Calculated properties

We ran BEEF-vdW on HfTiO₄ (hafnium titanate) [#65] and found that its volume is 11.8 Å³ per atom.
When Ge₃SiC₄ [#187] (+2% uniaxial strain along [11-20]) is calculated with GFN1-xTB (tight binding) (remark: doubtful: it relaxed to a cell whose proportions differ from the given one's by over 8%), the volume is 18.6 Å³ per atom.
We ran SevenNet-l3i5 (machine-learned potential) on ScCr₂B₆ [#191] and found that its volume is 8.3 Å³ per atom.
We ran PBEsol on HfTi₃C₄ [#47] and found that its volume is 10.9 Å³ per atom.
When Mg₃Nb₂S₈ [#12] is calculated with SevenNet-l3i5 (machine-learned potential), the volume is 22.7 Å³ per atom.
We ran PBEsol on Pb3SSeTe [P3m1] and found that its volume is 29.0 Å³ per atom.
When Ti2SSeTe2 [R3m] is calculated with BEEF-vdW, the volume is 25.8 Å³ per atom.
We ran r²SCAN on Ba₂TiSnS₆ [#99] (-2.4% biaxial strain in the (001) plane) and found that its volume is 25.7 Å³ per atom.